Simulation summary

Task: estimate the r²SCAN+rVV10 result for Eu$_{2}$IBrF$_{2}$ [P2$_{1}$/m, No. 11].
Answer: net moment 2.33 μB/atom

Q: What does GGA-PBE give for Cd$_{4}$KAs$_{3}$ [R$\bar{3}$m, No. 166]?
A: The net moment is 0.00 μB/atom.

Q: What does r²SCAN give for CuNi$_{4}$Sr [P$\bar{6}$m2, No. 187]?
A: The net moment is 0.29 μB/atom.

Task: estimate the r²SCAN+U result for VTiO$_{4}$ [Cmmm, No. 65] (remark: the magnetic order is undecided).
Answer: net moment 0.17 μB/atom

Task: estimate the r²SCAN result for Cs$_{2}$C$_{3}$O$_{7}$ [P2$_{1}$, No. 4].
Answer: net moment 0.00 μB/atom

Task: estimate the r²SCAN result for GeTc$_{2}$O$_{6}$ [P4$_{2}$/mnm, No. 136].
Answer: net moment 0.00 μB/atom

Q: What does r²SCAN+U+rVV10 give for Mn$_{2}$GeO$_{5}$ [Cc, No. 9]?
A: The net moment is 1.00 μB/atom.

Task: estimate the r²SCAN+U result for Mn2F5 [Pc].
Answer: net moment 0.00 μB/atom